Q: What does HSE06 give for a Tl_Si center in c-silicon (0 charge state, S = 1/2, near-C3v symmetry) (remark: probably depends on the cell's size)?
A: The total spin population on the Si atoms is 0.90 electrons and the total spin population on the Tl atoms is 0.10 electrons.